DFT results

According to PBEsol, CsIn5Bi2 (space group P3m1) (on the lattice of CsNa5Bi2) has a density of states within about 0.2 eV of the Fermi level of 0.605 states/eV per atom.

At the revTPSS level, Rh2AuZn3 (space group Cmmm) shows a density of states within about 0.2 eV of the Fermi level of 0.201 states/eV per atom.

At the WC level, vanadium aluminum carbide (space group R3m, rhombohedral) shows a density of states within about 0.2 eV of the Fermi level of 0.535 states/eV per atom and a mean Fermi velocity of 3.225 10⁵ m/s.

At the PBEsol level, Ga2AlP2As (space group P-3m1) (at 4.5 GPa) shows a density of states within about 0.2 eV of the Fermi level of 0.407 states/eV per atom.

At the SCAN level, CaCu2As2 (space group I4/mmm) shows a density of states within about 0.2 eV of the Fermi level of 0.344 states/eV per atom.

According to optPBE-vdW, VPt2Se4Te2 (space group C2/m, monoclinic) has a density of states within about 0.2 eV of the Fermi level of 0.578 states/eV per atom, a spin polarisation near the Fermi level of 65.08 % and a largest spin moment on one atom of 1.567 μB.

According to r²SCAN, HfNbAl4 (space group F-43m, cubic) has a density of states within about 0.2 eV of the Fermi level of 0.378 states/eV per atom, a Drude plasma energy (mean over directions) of 4.074 eV and a resistivity times mean free path, ρλ (mean over directions) of 17.09 10⁻¹⁶ Ω m².

According to SOGGA, Au2CuZn (space group P4/mmm, tetragonal) has a density of states within about 0.2 eV of the Fermi level of 0.277 states/eV per atom, an elastic constant C11 of 169.2 GPa, an elastic constant C12 of 161.9 GPa, an elastic constant C13 of 165.7 GPa, an elastic constant C33 of 160.0 GPa and an elastic constant C44 of 77.70 GPa.